Computed values

When intermetallic ScCu<sub>8</sub>In<sub>3</sub> (space group R3m, No. 160) is calculated with DFT (r2SCAN), the absorption cross section per unit volume of a small sphere in water from 400 to 700 nm is 14 μm²/μm³ and the absorption cross section per unit volume of a small sphere in water from 700 to 1350 nm is 2.8 μm²/μm³.